Calculated properties

We ran DFT-r2SCAN on CaMgS₂ (R-3m, rhombohedral) and found that its cell volume per atom is 20.2 Å³/atom.
We ran VASP (PBEsol with hybrid band edges) on GaSb, doped with 10^19.9 cm⁻³ Zn, grown at 700 °C with anion share 1 and 10^−1 bar of hydrogen, annealed at 400 °C and found that its log10 of the hole concentration in cm⁻³ is 19.90, its acceptor ionisation energy is 0.0107 eV, its common logarithm of the solubility per cubic centimeter is 20.52 and its chemical potential excess over saturation is -0.361 eV.